First-principles data

monoclinic O5 V2 [P2_1/c], 2D slab, 1 layer by rVV10 -> CBM depth below vacuum 6.6 eV [measured: O5 V2 (Pmmn): electron affinity 6.46 eV]
orthorhombic Al8 Cu2 Ni2 Ru3 W1 [Fmmm] by DFT-PBEsol -> DOS within ~0.4 eV of E_F 0.519 states/eV per atom, G_Hill 63.35 GPa, E_VRH 169.7 GPa, highest Gamma-point phonon wavenumber of the calculated cell 374.0 cm⁻¹, VRH Poisson's ratio 0.339, polycrystalline longitudinal elastic wave velocity v_l 5.887 km s⁻¹